Computed values

At the r2SCAN meta-GGA level, NaPa2UO8 in #22 shows a volume magnetization μ0M of 0.076 T. At the r2SCAN meta-GGA level, Sr2AlS8O28 in P21/c shows a volume magnetization μ0M of 0.021 T and a spin polarisation at the Fermi level of -72 %. According to r²SCAN+rVV10, CsNaNbCl6 in #163 has a volume magnetization μ0M of 0.039 T. According to r2SCAN meta-GGA, Sc3TiCo2 in Cmcm has a volume magnetization μ0M of 0.21 T and a spin polarisation at the Fermi level of 11 %. According to r2SCAN meta-GGA, Mo4Co3 in #191 has a volume magnetization μ0M of 0.60 T and a spin polarisation at the Fermi level of -2 %. At the r2SCAN meta-GGA level, VFe5Si4 in #123 shows a volume magnetization μ0M of 0.058 T and a spin polarisation at the Fermi level of 14 %. At the r2SCAN meta-GGA level, KIrIO6 in #149 shows a volume magnetization μ0M of 0.083 T. According to r2SCAN meta-GGA, Fe3Pd12Cu in #123 has a volume magnetization μ0M of 0.72 T and a spin polarisation at the Fermi level of -48 %.